DFT results

When the reaction H2(g) + Cl* → H* + HCl(g) (exchange with a surface group; the two bonds swap partners) at a surface Si atom on chlorine-covered silicon (001)-2×1 surface with its in-plane lattice parameter changed by +1.5% (2.44 nm² slab cell) is calculated with HSE06-D3(BJ)//r2SCAN+rVV10 (remark: not checked against measurements), the adsorption energy of the reactant before it reacts (negative values mean binding) is -0.05 eV, the energy of reaction between isolated reactants and isolated products is 0.76 eV, the reaction energy excluding product desorption (separated reactants to adsorbed products) is 0.60 eV and the ΔE$_{des}$ of the gaseous product is 0.15 eV.